[PBE] Hg8S2Se3Te3 [Pm], on the lattice of Cd8S2Se3Te3: calculated band gap = 0.00 eV
[mBJ] Ag6SiCrO8 [R3, rhombohedral] (remark: doubtful): hole mass (harmonic mean over directions) = 4.088 m_e